Simulation summary

We ran MACE-MPA-0 (machine-learned potential) on the neutral Se self-interstitial in rhombohedral LaY₄Se₅ (space group R3̄m) (30-atom supercell, elemental reference states) and found that its defect formation enthalpy ΔH_f is 0.94 eV.
When a neutral vacancy on the Ca sublattice in hexagonal Ca₃ZnAl₃Ge₂ (space group P6̄2m) (simulation box of 27 atoms) is calculated with HSE12s+SOC, the mean density of states in a window of roughly ±0.4 eV centred on E_F is 0.214 states/eV per atom.
When Ta substituting for Cr (14-fold site) in Cr (space group Pm-3n) (1 in 32) is calculated with r2SCAN meta-GGA, the mean density of states in a window of roughly ±0.4 eV centred on E_F is 0.706 states/eV per atom.
When the (112̄0) surface of rhombohedral ordered InP₀.₇₅Sb₀.₂₅ (space group R3m) (slab thickness = 4.3 Å) is calculated with r2SCAN meta-GGA, the ionization energy is 5.44 eV.
We ran SG4 on trigonal CsScGeBr₆ (space group P312) (remark: doubtful) and found that its m_h* (harmonic average over directions) is 6.042 m0.
We ran HSE06 hybrid DFT on tetragonal Sc₄Ru₃Co (space group I4/mmm) (remark: doubtful: it includes the strain energy of another functional's geometry) and found that its heat of formation is -0.59 eV atom⁻¹.
When the (110) surface of tetragonal TiTa₂Mo₃ (space group P4/mmm) (slab thickness = 6.7 Å) is calculated with r2SCAN meta-GGA, the average nearest-neighbour interatomic distance is 2.734 Å, the separation of the film's two opposite outermost atomic planes is 4.519 Å and the shortest nearest-neighbor distance is 2.685 Å.
We ran HSE06 hybrid DFT on the (010) surface of monoclinic InGaAl₃As₅ (space group Cm) (slab thickness = 4.1 Å) and found that its EA is 3.43 eV.
We ran WC on the (112̄0) surface of rhombohedral Pb₂CGe (space group R3m) (slab thickness = 6.1 Å) and found that its mean density of states in a window of roughly ±0.2 eV centred on E_F is 0.326 states/eV per atom.
We ran vdW-DF2 on the (010) surface of orthorhombic ScZnSn (space group Pnma) (slab thickness = 8.6 Å) and found that its electron work function is 4.47 eV.
We ran GGA-PBEsol on In3S4 (space group I41/amd) and found that its mean density of states in a window of roughly ±0.4 eV centred on E_F is 0.329 states/eV per atom.
We ran r²SCAN+rVV10 on monoclinic SnGeSe₃ (space group P2₁/c) and found that its heat of formation is -0.37 eV atom⁻¹.
When the (100) surface of orthorhombic Pd₃Ag₄ (space group Immm) (slab thickness = 4.2 Å) is calculated with r2SCAN meta-GGA (remark: doubtful), the mean density of states in a window of roughly ±0.2 eV centred on E_F is 0.461 states/eV per atom.
We ran SevenNet-l3i5 (machine-learned potential) on tetragonal Zr₃Fe₂Rh (space group P4/mmm) and found that its heat of formation is -0.42 eV atom⁻¹.
We ran GGA-PBEsol on substitutional Lu on the vanadium site in CsCl-type VRu (dopant: Lu, 6.25%) and found that its unit cell dimension a is 2.992 Å, its mean dopant–neighbour distance over the 8 closest atoms is 2.712 Å and its volume change per atom is 2.167 %.
When the (112̄0) surface of hexagonal Sc₂AsTe (space group P6₃/mmc) (slab thickness = 3.9 Å) is calculated with HSE12, the mean density of states in a window of roughly ±0.4 eV centred on E_F is 0.420 states/eV per atom.
When orthorhombic Pt₃Au (space group Pmmm) is calculated with GGA-PBEsol, the cell volume per atom is 15.5 Å3/atom.
We ran PET-MAD-S 1.6 (machine-learned potential) on Ga substituting for Al in Nb6PtAl (space group Pm-3) (1 in 4) and found that its substitutional energy is 0.00 eV.
We ran DD-r²SCANH on SiO2 (space group Cmc21) and found that its calculated largest spacing between adjacent energy levels near the Fermi level is 10.60 eV and its calculated energy gap between occupied and unoccupied states is 10.60 eV. Experimentally, SiO2 (α-quartz, P3121) has a band gap of 8.9 eV.
We ran r²SCAN+D3(BJ) on substitutional Br on the Se site (site 4 of 4) in orthorhombic Ta₂NbMoSe₈ (space group Imm2) (1 out of 16) and found that its unit cell dimension a is 3.413 Å, its cell length b is 25.86 Å, its cell parameter along the c axis is 5.926 Å, its mean dopant–neighbour distance over the 3 closest atoms is 2.645 Å and its volume change per atom is 0.096 %.
When substitutional Rb on the Ba site in monoclinic BaSb₂P (space group C2/m) (1 out of 8) is calculated with r2SCAN meta-GGA, the substitutional energy is 1.88 eV.
When substitutional Cu on the B site in cubic boron nitride (space group F4̄3m) (1 out of 27) is calculated with r2SCAN meta-GGA, the unit cell dimension a is 3.643 Å, the mean dopant–neighbour distance over the 4 closest atoms is 1.801 Å and the volume change per atom is 2.805 %.
When substitutional vanadium on the Pd site in orthorhombic TaPd₂ (space group Immm) (1 out of 18) is calculated with r²SCAN+D3(BJ)-ATM, the mean density of states in a window of roughly ±0.4 eV centred on E_F is 0.600 states/eV per atom, the spin polarization around the Fermi energy is 1.80 %, the net spin magnetic moment per cell is 3.385 μ_B and the maximum spin magnetic moment on a single atom is 2.355 μ_B.
We ran PET-OMat-S (machine-learned potential) on a neutral vacancy on the Ag sublattice (next to 9 Ag and 3 Cu) in rhombohedral Ag₂Cu₂Al₃ (space group R3m) (28-atom supercell, elemental reference states) and found that its defect formation enthalpy ΔH_f is 0.85 eV.
We ran HSE06 hybrid DFT on the (100) surface of tetragonal Pd₅Au₂Sb (space group I4/mmm) (slab thickness = 4.1 Å) and found that its calculated band gap E_g is 0.00 eV.
We ran HSE06 hybrid DFT on the (010) surface of MgZn4Se4Te (space group Imm2) (8.2 Å film) and found that its EA is 3.42 eV.
When the (112̄0) surface of trigonal W₂MoSiC₄ (space group P3m1) (slab thickness = 4.7 Å) is calculated with GGA-PBEsol, the EA is 4.54 eV.
When a two-dimensional structure of hexagonal ZrSeTe (space group P6₃mc) (2-layer stack) is calculated with rVV10, the mean density of states in a window of roughly ±0.2 eV centred on E_F is 0.262 states/eV per atom.
When a neutral vacancy on the O sublattice in trigonal RuCoPbO₆ (space group P312) (simulation box of 27 atoms) is calculated with HISS, the net spin magnetic moment per cell is 7.002 μ_B and the maximum spin magnetic moment on a single atom is 1.724 μ_B.
We ran SevenNet-l3i5 (machine-learned potential) on a neutral vacancy on the Cr sublattice in orthorhombic CrAsSe (space group Pca2₁) (24-atom supercell, elemental reference states) and found that its defect formation enthalpy ΔH_f is 1.82 eV.
We ran r2SCAN meta-GGA on monoclinic Cr₃Ga₄ (space group C2/m) and found that its unit cell dimension a is 9.979 Å, its cell length b is 7.811 Å and its cell parameter along the c axis is 7.745 Å.
We ran r²SCAN+D3(BJ) on a two-dimensional structure of monoclinic diantimony trisulfide (space group P2₁/m) (1-layer) and found that its ionization energy is 5.24 eV.